Crystal  Space group  Case  Functional  Remark  Result
(101)-oriented Y5PdIn4 surface  P4/mmm  10.3 Å film  r2SCAN meta-GGA  -  work function 3.6 eV
Cd2ZnTe3  P1  neutral Cu in an interstitial position (Cu(i)), 36-atom cell  vdW-DF3-opt1  -  calculated widest gap near the Fermi level 0.540 eV; calculated gap between filled and empty levels 0.000 eV
LiZn2AlO4  I-42m  neutral Li-on-Al antisite, 40-atom cell  r2SCAN meta-GGA  -  mean outward shift of the defect site's first shell of neighbours 0.163 Å; largest shift of a host atom 0.166 Å
Sb2SeTe2  P-1  As substituting for Se (6-fold site), 1 in 6  rev-vdW-DF2  -  substitution energy 1.0 eV
Mn3Ru3ZnP4  P-6m2  -  DFT (PBEsol)  -  density of states within about 0.4 eV of the Fermi level 0.722 states/eV per atom; spin polarisation near the Fermi level -6.19 %; largest spin moment on one atom 1.696 μB
LiSr4Fe3O12  Im-3m  neutral O vacancy (next to 1 Fe), 40-atom cell  DFT (PBEsol)  -  density of states within about 0.4 eV of the Fermi level 0.183 states/eV per atom; spin polarisation near the Fermi level -0.65 %; largest spin moment on one atom 2.476 μB
ordered RbI1.75Cl0.25  Amm2  -  r2SCAN meta-GGA  doubtful: the cell and its end members may not have kept one structure  energy of mixing from RbCl2 and RbI2 in the I4/mmm structure 17.15 meV/atom
(100)-oriented Ag4In5 surface  C2/m  15.0 Å film  v2-sregTM  doubtful  density of states within about 0.2 eV of the Fermi level 0.354 states/eV per atom
(100)-oriented Ag2GaAl6 surface  C2/m  12.7 Å film  r2SCAN meta-GGA  -  mean distance to the nearest neighbour 2.759 Å; distance between the film's outermost nuclei 11.15 Å; shortest distance between two atoms 2.739 Å
Y5GeTe4  -  film with its surfaces parallel to the (001) planes, about 9 Å thick, with Sc for the outermost Y  DFT (PBEsol)  -  mean distance to the nearest neighbour 2.800 Å; height between the outermost atoms 6.218 Å; distance from a replaced site to the nearest atom of the rest of the film 2.597 Å
NbMo2S5Se  Cm  nanosheet, 1 layer  rev-vdW-DF2  -  energy of formation -1.0 eV per atom
NiPS  Pca2_1  -  DFT-LDA  -  density of states within about 0.4 eV of the Fermi level 0.576 states/eV per atom
NaLuRuH6  F-43m  neutral Lu vacancy, 36-atom cell  mBJ  -  calculated widest gap near the Fermi level 1.486 eV; calculated gap between filled and empty levels 0.298 eV
ordered ZrSe0.5Te1.5  P-3m1  -  DFT-LDA  -  density of states within about 0.4 eV of the Fermi level 0.300 states/eV per atom
Pd5Sn  R32  -  HSE06 hybrid DFT  -  energy of formation -0.5 eV per atom
Co2Ag3Cu  P3m1  -  DFT (PBEsol)  -  density of states within about 0.2 eV of the Fermi level 0.839 states/eV per atom; spin polarisation near the Fermi level -62.73 %; shear modulus (Hill average) 49.52 GPa; Young's modulus (Hill average) 133.8 GPa; elastic constant C11 241.6 GPa; elastic constant C12 140.2 GPa
Sc3Ir2Zn  P4/mmm  neutral Ir-on-Zn antisite defect (Ir(Zn)), 24-atom cell  vdW-DF2  -  density of states within about 0.4 eV of the Fermi level 0.512 states/eV per atom
CaH4SeO6  C2/c  neutral O vacancy (V(O)) (next to 2 H), 24-atom cell, from the pure elements  DFT (PBEsol)  -  defect formation energy 3.7 eV
Co2Pt3Cu3  R3m  Ga dopant on a Co site (Ga(Co)) (next to 6 Co and 6 Cu), 12.5% Ga  DFT (PBEsol)  -  lattice constant a 2.653 Å; lattice constant c 50.94 Å; mean distance from the doped site to its 12 nearest neighbours 2.593 Å; change in volume per atom 0.616 %
(11-20)-oriented Cd2HgO3 surface  R-3m  5.1 Å film  HSE06 hybrid DFT  -  electron affinity 4.1 eV
Mn  Pm-3n  -  vdW-DF-C09  -  density of states within about 0.2 eV of the Fermi level 1.669 states/eV per atom
Cu2ZnGeTe2Se2  Fmm2  -  DFT (PBEsol)  -  volume 24 Å³ per atom
Au2PdSn  I-4m2  (100) surface, 6.1 Å film  r2SCAN+SOC  -  surface energy 0.9 J/m²
Sc2GeSb2Te7  P-3m1  neutral O in an interstitial position (O(i)), 36-atom cell, from the pure elements  r2SCAN meta-GGA  doubtful: it includes the strain energy of another functional's geometry  defect formation energy -2.8 eV
ScRu2P2  I4/mmm  neutral Ru vacancy (V(Ru)), 25-atom cell  HSE06 hybrid DFT  -  density of states within about 0.4 eV of the Fermi level 0.290 states/eV per atom
LaMo2Si2C  P4/mmm  Ge substituting for Si, 1 in 8  HSEsol  -  density of states within about 0.4 eV of the Fermi level 0.340 states/eV per atom
(100)-oriented YIr2GaSi surface  P4/nmm  6.1 Å film  HSE06 hybrid DFT  -  density of states within about 0.2 eV of the Fermi level 0.333 states/eV per atom
KInBr3  R3  -  r2SCAN meta-GGA  -  volume 37 Å³ per atom
(10-10)-oriented K2AgVCl6 surface  P-3m1  5.9 Å film  PBEsol+SOC  -  density of states within about 0.2 eV of the Fermi level 0.747 states/eV per atom; largest spin moment on one atom 1.879 μB; largest orbital moment on one atom, in size 0.106 μB
(010)-oriented Li3OsO4 surface  C2/m  4.3 Å film  DFT (PBEsol)  not the ground state  work function 4.4 eV
Cu2HgSiS3Se  Cm  -  DFT (PBEsol)  -  bulk modulus 80 GPa
(010)-oriented Pt5Ni surface  Cmmm  17.4 Å film  optB86b-vdW  -  net moment 0.2 μB per atom